Computed values

Formula, Symmetry, System, Theory, Remark, Result
C (carbon), "Fd-3m, No. 227", "Ni at a substitutional site, charge -1, spin 3/2, about Td symmetry, nucleus: C with 3 C at 1.50 Å and 1 Ni at 1.77 Å, 1.77 Å from the atom with the most spin, mean of 4 alike", DD-PBE0 on HSE06 geometries, -, carbon-13 contact hyperfine coupling 12.9 MHz; dipolar ¹³C hyperfine coupling constant T (A∥ = a_iso + 2T) 10.6 MHz; local spin population from Voronoi analysis 0.250 electrons
MgZnO2 (Pmc21) with Ge on 12.5% of the Mg sites (2.6×10²¹ cm⁻³), -, "ordered alloy, periodic array of neutral dopants, at the undoped r2SCAN lattice, no spin-orbit coupling", HSE06 on r²SCAN geometries, not checked against measurements; the host is distorted throughout the cell; the valence band edge is ill-defined, "calculated centroid of the second-lowest in-gap impurity band, measured from the valence band maximum 1.76 eV; calculated minimum energy of the second-lowest defect band within the gap, measured from the valence-band edge 1.39 eV; calculated top of the next-to-lowest impurity band within the gap, referenced to the VBM 1.85 eV; electron occupancy of the next-to-lowest impurity band in the gap 100 %; Ge weight of the second-lowest in-gap impurity band 34 %; Ge neighbor projection of the second-lowest in-gap impurity band 51 %"
boundary diffusion of W in fcc Rh along the Σ11 (113)[1-10] symmetric tilt boundary, -, -, RPBE, the same calculation in r2SCAN missed its lab check, "activation enthalpy of diffusion in the [1-10] direction, including any defect formation enthalpy 2.47 eV; activation enthalpy of diffusion in the [33-2] direction, including any defect formation enthalpy 3.38 eV; change in diffusion activation energy from bulk to boundary (direction of lowest activation energy) -1.44 eV; Qgb,min − Q_bulk + E_seg -1.44 eV"
monoclinic hafnium oxide, "P2_1/c, No. 14", "N–Ta complex (N_{O}–Ta_{Hf}), charge state 0, at the O site coordinated by 4 Hf at 2.14–2.25 Å", r²SCAN, -, QTAIM charge of a single Hf atom 4.6 Å away from the defect centre 2.65 e; QTAIM charge of a single O atom 4.7 Å away from the defect centre -1.29 e
Cu-decorated (001) Σ5 twist GB in BCC Mo, -, "substitutional solute on the Mo site, 2.01 atoms nm⁻²", PBEsol + Landauer transport, the same calculation in r2SCAN missed its lab check on pure metals' clean boundaries; may not be converged, ΔγGB (specific resistance change from the clean GB) -0.040 fΩ m²; specific resistance (resistance × area) 1.03 fΩ m²; mean electron reflectivity 56.7 %; Landauer–Büttiker conductance per unit area 0.5519 ×10¹⁵ S/m²
BiSbTe3, "P2/m, No. 10", "substitutional Pd impurity at the Bi site, ordered phase of the alloy", DD-RSH-CAM, "an unsure finite-size correction; spin-orbit coupling matters here, and is left out; less sure for a partly filled d or f shell; a less sure level; this method missed its lab check", (0/−) thermodynamic transition level above the valence band edge 0.01 eV; (0/−) thermodynamic transition level below the conduction band edge 0.46 eV
"adsorbed AlH(CH3) on Al3Sc(111) (mixed Al/Sc termination, CH3 precoverage 8.6 nm⁻²)", -, simulation cell of 1.16 nm² in the surface plane, RPBE//rev-vdW-DF2, "the same calculation in rev-vdW-DF2 missed its lab check on clean surfaces; the layer rearranges into a higher form than its reference, and a lower one may exist; an adsorbed state may be short-lived", change in adsorption energy relative to the clean surface (positive = weaker binding) 1.87 eV
H/Si(100)-(2×1) at 1 ML coverage (one H on each dimerized Si), -, "band of the C-H stretch of CH2 bonded to C and N (the 4th highest in wavenumber of 4 such; one mode per cell) at the reacting site after the step Si-H* + Hf(NEt2)4 → Si-Hf(NEt2)3* + HNEt2, lateral cell size 1.2 nm²", PBEsol, not checked against measurements; the product may have lower forms, IR intensity per cell from the dynamic dipole normal to the surface 2.8 km/mol
"amorphous SiO2 of ordinary density, built by bond switching", -, "one NO molecule, at one cell's lowest site, centred 2.8 Å from the nearest atom of the undisturbed glass, closest contact N to O 2.82 Å", r²SCAN+rVV10, not checked against measurements; the glass is a bond-switching model; the search can miss sites where the gas takes an electron or reacts, "solution energy (relative to the free gas, negative if bound) -0.36 eV; ZPE correction to the solution energy 0.03 eV"
reaction Al(acac)I2* → AlI2* + acac* on Al/Cu-terminated η2-CuAl(001) (axes b < c < a), -, acac: acetylacetonate, harmonic transition-state theory on r²SCAN+rVV10//rev-vdW-DF2, the same calculation in rev-vdW-DF2 missed its lab check on barriers, "log10(k1/s⁻¹), forward step, T = 200 °C 5.3; log10(k1/s⁻¹), forward step, T = 300 °C 7.1; log10(k1/s⁻¹), forward step, T = 400 °C 8.3; log10 of the reverse rate coefficient in s⁻¹ per surface site at 300 °C, for unit coverages of the reacting species 9.8; log₁₀ of the surface reaction probability per collision from the gas phase at 300 °C 0.0"
amorphous InZnO_x (In/Zn = 5/1), -, "O atom (bonded to 3 In and 1 Zn; 3.06 Å from the defect) at interstitial H (charge -1; as H on metal; nearest metals In at 1.8 Å, In at 1.9 Å, In at 3.0 Å, In at 3.5 Å and Zn at 3.6 Å)", r²SCAN, "not checked against measurements; a learned potential made the glass; usually not the lowest form at this charge; without the cell's charged background, about 0.2 eV higher per unit of positive charge; with the core hole its sign may differ", initial-state O 1s core-level binding energy shift relative to the O average in the defect-free film -0.08 eV; defect-induced initial-state shift in the O 1s binding energy of the same atom -0.12 eV
gaseous HfCl2(NH2), -, name: amidodichlorohafnium, binary-encounter-Bethe (BEB) theory on G0W0 levels//ωB97X-D3(BJ), not checked against measurements, 8 eV total electron ionisation (EI) cross-section 0.123 Å²; 10 eV total electron ionisation (EI) cross-section 0.455 Å²; 12 eV total electron ionisation (EI) cross-section 0.882 Å²; 15 eV total electron ionisation (EI) cross-section 3.03 Å²; 20 eV total electron ionisation (EI) cross-section 6.52 Å²; 30 eV total electron ionisation (EI) cross-section 10.8 Å²
amorphous oxide with a metal composition of In:Ga:Zn = 2:3:1, -, "In atom (bonded to 5 O; to 6 O without the defect; 2.62 Å from the defect) at an O vacancy (charge 0; the missing O was bonded to 1 In and 2 Ga; nearest metals Ga at 1.7 Å, Ga at 1.8 Å, In at 2.6 Å, In at 3.2 Å and Zn at 3.5 Å)", r²SCAN, not checked against measurements; a learned potential made the glass; with the core hole its sign may differ, initial-state In 1s core-level binding energy shift relative to the In average in the defect-free film 0.35 eV; defect-induced initial-state shift in the In 1s binding energy of the same atom 0.21 eV
amorphous InZnO_x (In/Zn = 1/2), -, "O atom (bonded to 3 In and 1 Zn at 2.07 to 2.33 Å), quenched structure 7, no defects", r²SCAN, such values missed their lab check; a learned potential made the glass, ¹⁷O QCC (C_Q) -1.48 MHz; asymmetry parameter η of the electric field gradient tensor 0.62
amorphous GaZnO_x (Ga/Zn = 1/5), -, "O atom (of a hydroxyl; neighbours Zn at 1.98 Å (which has 4 O), Zn at 2.07 Å (5 O), Zn at 2.40 Å (5 O); H at 0.977 Å; 0.98 Å from the defect) at interstitial H (charge +1; as a hydroxyl; nearest metals Zn at 2.4 Å, Zn at 2.5 Å, Zn at 2.6 Å, Zn at 2.8 Å and Zn at 2.8 Å)", LAK on r²SCAN geometries, "such values missed their lab check; a learned potential made the glass; the sign means little, as η is near 1", ¹⁷O QCC (C_Q) -5.42 MHz; asymmetry parameter η of the electric field gradient tensor 0.93
OOH on the (0001) surface of ruthenium precovered with 5.9 CH3 species per nm², -, simulation cell of 1.02 nm² in the surface plane, optB88-vdW//rev-vdW-DF2, "the same calculation in rev-vdW-DF2 missed its lab check on clean surfaces; an adsorbed state may be short-lived; a bond is so stretched that an adsorbate may be little more than its pieces; includes a transfer of charge that depends on the cell, and is probably overstated", change in adsorption energy relative to the clean surface (positive = weaker binding) 0.35 eV
ferroelectric lithium tantalate, -, Co interstitial, r²SCAN, a lower state may be missing, μ_Co in the PAW sphere at defect charge state q = +1 1.96 μB
"SnO2(110) (rutile, initially clean) following 1:2 O-to-F exchange of 0.8 O/nm²", -, lateral cell area of 1.29 nm², r²SCAN+rVV10, sensitive to the slab's thickness, "q_F from Bader charge analysis, averaged over added F with 2 Sn in the first coordination shell -0.75 e; mean F-Sn bond length for added F bonded to 2 Sn 2.105 Å"
gas-phase dissociative ionization e⁻ + YCl3(NMe3) → YCl2(NMe3)⁺ + Cl + 2 e⁻, -, -, r²SCAN-D4//ωB97X-D3(BJ), not checked against measurements, thermodynamic threshold energy at 0 K 11.05 eV
Al7BN8, "Cm, No. 8", "Mo interstitial, ordered phase of the alloy", DD-RSH-CAM, a lower state may be missing; less sure for a partly filled d or f shell; this method missed its lab check, (3+/2+) thermodynamic transition level above the valence band edge 1.86 eV; (3+/2+) thermodynamic transition level below the conduction band edge 4.03 eV; (2+/+) thermodynamic transition level above the valence band edge 2.24 eV; (2+/+) thermodynamic transition level below the conduction band edge 3.65 eV; (+/0) thermodynamic transition level above the valence band edge 2.91 eV; (+/0) thermodynamic transition level below the conduction band edge 2.98 eV
"heavily zirconium-doped GaN (P63mc, 6.25% of the gallium replaced, 2.7×10²¹ dopant atoms/cm³)", -, "periodically doped with neutral impurities, r2SCAN cell parameters from before doping, excluding SOC", HSE06 on r²SCAN geometries, "not checked against measurements; dopant states pin the Fermi level, so the carrier count is an estimate", "band velocity relative to the undoped band's (corrected for the array's band folding, conduction band, at the level that 0.5 electrons per dopant would reach) 1; spectral weight kept by the unfolded band (conduction band, at the level that 0.5 electrons per dopant would reach) 90 %; share of the band on Zr (conduction band, at the level that 0.5 electrons per dopant would reach) 3.2 %; share of the band on the replaced atom before doping (conduction band, at the level that 0.5 electrons per dopant would reach) 2.2 %"
HfSiO4 (hafnium silicate), "I4_1/amd, No. 141", "Si-site vacancy, charge +2, spin 2, about Cs symmetry, nucleus: Hf with 8 O at 2.06 to 2.30 Å, 4.68 Å from the atom with the most spin", HSE06, "a lower, rearranged state exists; the state is in doubt; the isotropic part lacks core polarization", A_iso(¹⁷⁷Hf) -7.75 MHz; ¹⁷⁷Hf anisotropic hyperfine parameter b (A∥ = a + 2b) 0.27 MHz
amorphous HfO2 on amorphous Al2O3, -, O atom (bonded to 1 Al at 1.80 Å and 2 Hf at 2.08 to 2.24 Å; 2.4 Å from the defect's centre; 0.8 Å into the amorphous HfO2 from the interface) at interstitial H (charge -1; 0.2 Å into the amorphous HfO2 from the interface) in a stack, PBEsol ΔSCF on HSE06 geometries, atoms' shifts narrowly missed their lab check; one small model of the interface; includes a wider rearrangement of the stack, "ΔEB(O 1s) relative to the same atom in the defect-free system -0.15 eV; initial-state O 1s binding energy shift relative to the same atom in the defect-free structure -0.16 eV; O 1s chemical shift due to final-state effects, relative to the same atom in the defect-free system 0.01 eV"
bimolecular gas-phase exchange InH2F + BH3 → InH3 + BH2F, -, -, PBE0-D3(BJ)//ωB97X-D3(BJ), not checked against measurements, 298 K reaction enthalpy -75.1 kJ mol⁻¹